| compound | symmetry | system | theory | electron affinity [eV] |
|---|---|---|---|---|
| ScBiS3 | P21/m | (100) slab, 6.1 Å thin film | HISS+SOC | 4.71 |
| K2HOBr | P21/m | (100) slab, 6.3 Å thin film | DFT (LDA) | 1.50 |